Calculated properties

α-Al2O3 (R-3c), Ge on Al's site next to Si on Al's site, charge -1, spin 1/2, about C3 symmetry, nucleus: O with 4 Al at 1.87 to 1.99 Å, 2.81 Å from the atom with the most spin, mean of 3 alike; r2SCAN on HSE06 geometries (remark: this charge is never the stable one); eQV_zz/h at the ¹⁷O nucleus: 2.37 MHz; Voronoi spin population of the atom: 0.053 electrons
monoclinic ZrO2, H_i-Y_Zr, charge +1, spin 1/2, about C1 symmetry, nucleus: O with 2 Zr at 2.08 to 2.13 Å, 1 O at 2.31 Å and 1 Y at 2.47 Å, with the most spin; r2SCAN on HSE06 geometries (remark: a lower, rearranged state exists); eQV_zz/h at the ¹⁷O nucleus: -8.40 MHz; Voronoi spin population of the atom: 0.486 electrons
monoclinic HfO2 (P2_1/c), Si_Hf-Mg_Hf, charge -1, spin 1/2, about C1 symmetry, nucleus: O with 1 O at 2.08 Å and 3 Hf at 2.09 to 2.15 Å, 2.08 Å from the atom with the most spin; r2SCAN on HSE06 geometries (remark: this charge is never the stable one); eQV_zz/h at the ¹⁷O nucleus: -5.56 MHz; Voronoi spin population of the atom: 0.435 electrons
ZrHfO4 (Pc), Sc_Hf-N_O, polar orthorhombic phase, Hf and Zr in alternate (001) planes, charge +3, spin 1/2, on the O site with 2 Hf and 1 Zr at a mean 2.11 Å, about C1 symmetry, nucleus: O with 1 N at 1.35 Å, 1 Sc at 2.25 Å and 2 Zr at 2.31 to 2.45 Å, 1.35 Å from the atom with the most spin; r2SCAN on HSE06 geometries; eQV_zz/h at the ¹⁷O nucleus: -12.4 MHz; Voronoi spin population of the atom: 0.146 electrons
HfSiO4 (I4_1/amd), Si_Hf-F_O, charge +2, spin 1/2, about C1 symmetry, nucleus: O with 1 Si at 1.64 Å and 2 Hf at 2.15 to 2.23 Å, 2.55 Å from the atom with the most spin; DFT-HSE06 (remark: the sign means little, as η is near 1); eQV_zz/h at the ¹⁷O nucleus: -2.08 MHz; asymmetry parameter of the electric-field-gradient (EFG) tensor: 0.97
cubic Y2O3 (Ia-3), Fe_Y defect, charge -1, spin 2, on the Y site with 6 O at a mean 2.28 Å, about Ci symmetry, nucleus: O with 1 Fe at 2.23 Å and 3 Y at 2.24 to 2.30 Å, 2.23 Å from the atom with the most spin, mean of 2 alike; r2SCAN on HSE06 geometries; eQV_zz/h at the ¹⁷O nucleus: -1.98 MHz; Voronoi spin population of the atom: 0.053 electrons